Calculated properties

We ran scalar-relativistic MP2 on an isolated pair of neutral N and Fe atoms (lowest electronic state found, head-on collision, by centre-of-mass energy) (remark: not checked against measurements) and found that its minimum internuclear distance at a collision energy of 30 eV is 0.883 Å, its minimum internuclear distance at a collision energy of 100 eV is 0.699 Å, its minimum internuclear distance at a collision energy of 300 eV is 0.536 Å, its minimum internuclear distance at a collision energy of 1000 eV is 0.356 Å and its minimum internuclear distance at a collision energy of 3000 eV is 0.2211 Å.